Formula	Symmetry	Functional	Result
F1 O4 P1 Sn1	Pnma	r2SCAN meta-GGA	EFG V_zz (Sn) 18.2 ×10²¹ V/m²; asymmetry parameter of the electric field gradient at Sn 0.19; EFG V_zz (P) 0.82 ×10²¹ V/m²; asymmetry parameter of the electric field gradient at P 1; EFG V_zz (F) 14.0 ×10²¹ V/m²; asymmetry parameter of the electric field gradient at F 0.25
At1 H1 O1 Ra2	C2/m	r2SCAN+rVV10	EFG V_zz (O) 1.24 ×10²¹ V/m²; asymmetry parameter of the electric field gradient at O 0.75; O quadrupolar coupling magnitude 0.766 MHz; highest O NQR frequency 0.211 MHz; EFG V_zz (H) -0.073 ×10²¹ V/m²; asymmetry parameter of the electric field gradient at H 0.54